{"compound": "the transition state in the aqueous cleavage of the Ta-O bond of TaO(OH)2-OTaO(OH)2 (a cluster model of Ta2O5) by acid hydrolysis with H3O⁺", "system": "4 further explicit waters, etchant at 1 mol/L, hydrolysis; at this point: Ta-O breaks", "method": "B3LYP-D4/C-PCM", "Ta-O distance (bond to the leaving group) [Å]": 3.100, "magnitude of the imaginary frequency [cm-1]": 65}
{"compound": "gaseous Ta(OH)4", "method": "PBE0-D3(BJ)", "Ta-O distance (centre to ligand) [Å]": 1.904, "intrinsic atomic orbital charge on the central Ta [e]": 1.53, "Bader charge on the central Ta [e]": 2.52}
{"compound": "gaseous Ta(O)H2", "system": "name: dihydridooxotantalum", "method": "ωB97X-D3(BJ)", "Ta-O distance [Å]": 1.694, "Ta-H distance (center to ligand) [Å]": 1.793, "H-Ta-H angle [degrees]": 119, "H-Ta-O angle [degrees]": 107}
{"compound": "gaseous Ta(OEt)2⁺", "system": "singlet, cation of: diethoxotantalum", "method": "ωB97X-D3(BJ)", "remark": "a ground state's spin is unsure", "Ta-O distance (center to ligand) [Å]": 1.799, "O-Ta-O angle [degrees]": 124}